DFT results

α-cristobalite SiO₂(101) surface with 4.9 single silanol groups per nm², band of the torsion of OH bonded to B (one mode per cell) at the reacting site before the step B-O-H* + HfCl4 → B-O-HfCl3* + HCl (earlier: BCl3 binds at O-H and loses Cl as HCl, then H2O replaces the grafted group's Cl with OH, releasing HCl (twice)), 1.6 nm² per periodic cell by r²SCAN+rVV10 => share of the named motion in the band 77 %